Simulation summary

Formula & Symmetry & System & Method & Remark & Result \\
\hline
bare a-HfO2 surface & - & surface O atom (bonded to H and 2 Hf; donating an H bond to O; 0.5 Å below the adsorbate-free surface's top heavy atom) beside reacted acetic acid (split into C2H3O2 (on Hf) and H (on O)), 0.84 nm⁻² coverage & r2SCAN+rVV10 & one small patch, and a learned potential made the glass; other products may be lower & internuclear distance of the oxygen-hydrogen bond 1.00 Å; internuclear distance of the oxygen-hafnium bond 2.14 Å; hydrogen-bond distance from the donated H to the O acceptor 1.63 Å \\
pristine RuAl (110) facet & - & C atom (bonded to O and 2 C, and to Ru of the surface; one of 2 alike) of intact adsorbed hexafluoroacetylacetone (enol), 1.00 nm⁻² coverage & PBEsol ΔSCF on r2SCAN+rVV10 geometries & not checked against measurements & core-level C 1s binding-energy shift (relative to C bonded to O and 2 C in gaseous Hhfac, a mean over 2 such atoms, after adding the adsorbate-free surface's work function) -3.62 eV \\
amorphous HfO2 on amorphous InGaZn4O7 & - & O atom (bonded to 3 Hf at 2.02 to 2.38 Å and 1 Zn at 2.04 Å; 1.4 Å from the defect's centre; 3.5 Å into the amorphous HfO2 from the interface) at an O vacancy (charge +2; 3.1 Å into the amorphous HfO2 from the interface) in a stack & r2SCAN ΔSCF on HSE06 geometries & atoms' shifts narrowly missed their lab check; one small model of the interface; includes a wider rearrangement of the stack & O 1s binding energy shift relative to the average inside the defect-free amorphous HfO2 0.93 eV \\
initially bare W(110), then modified (added F: 7.1 per nm²) & - & recoil ejection of WF from the surface, kick along the outward normal to the group WF as a whole with ligands that it shared with its neighbours, which has 10 W-W, 1 W-F and 1 F-W bonds to the surface and whose W lies 1.55 Å below the highest atom, 0.85 nm² cell at 0 K, one trajectory after a recoil of 11.99 eV & r2SCAN molecular dynamics & - & height gain of the WF after 16.02 fs 0.530 Å; height gain of the WF after 33.33 fs 1.05 Å; height gain of the WF after 51.21 fs 1.52 Å; height gain of the WF after 74.23 fs 2.04 Å; height gain of the WF after 100.27 fs 2.53 Å; height gain of the WF after 134.67 fs 3.03 Å \\
Au adatom at a close-packed Nb(110) step & - & - & transition-state theory on r2SCAN+rVV10 with PBEsol's prefactor & this method missed its lab check on barriers; the program warned about an electronic state; the slab's magnetism may be an artefact & on-terrace surface-diffusion hopping rate per path at 25 °C 230000 s⁻¹; on-terrace surface-diffusion hopping rate per path at 100 °C 4.8e+06 s⁻¹; on-terrace surface-diffusion hopping rate per path at 250 °C 1.5e+08 s⁻¹; on-terrace surface-diffusion hopping rate per path at 400 °C 1e+09 s⁻¹ \\
zinc blende Ge0.5Si0.5 & - & silicon-site gold (Au_{Si}), ordered model, q = +1, n_def = 1×10²⁰ cm⁻³, without phonon-carrier scattering & PBEsol (partly with r2SCAN force constants) + T-matrix and Boltzmann transport & the same calculation in r2SCAN missed its lab check on dopants that give free carriers; rough, as its electronic state depends on the k-points; the real, disordered material conducts heat much less well; the force constants are rough & phonon thermal conductivity k_ph at 300 K for a Casimir length of 20 nm 6.01 W/mK; phonon thermal conductivity k_ph at 300 K for a Casimir length of 100 nm 10.0 W/mK; phonon thermal conductivity k_ph at 300 K for a Casimir length of 1000 nm 13.1 W/mK \\
C-type yttria & - & yttrium-site antimony (Sb_{Y}), Y site in a shell of 6 O, mean radius 2.28 Å, charge states +1 and 0 with net moments of 1 μB and 0 μB respectively & HISS + one-dimensional multiphonon theory with HSE06 coupling & one charge is never the lowest (negative U); other routes probably dominate; such values missed their lab check badly, and real capture can be far faster & direct MPE electron capture cross section at 300 K (initial charge +1) 8.2e-18 cm² \\
platinum dialuminide (PtAl2) & Fm-3m & C1 fluorite lattice, fully relaxed shear along [11-2] on the (111) plane & RPBE & past the first instability in r2SCAN & true stress in shear at 17.5% strain 6.85 GPa; true stress in shear at 21% strain 7.60 GPa; true stress in shear at 24.5% strain 8.48 GPa; true stress in shear at 28% strain 9.42 GPa; true stress in shear at 31.5% strain 10.3 GPa; true stress in shear at 32.4% strain 10.2 GPa \\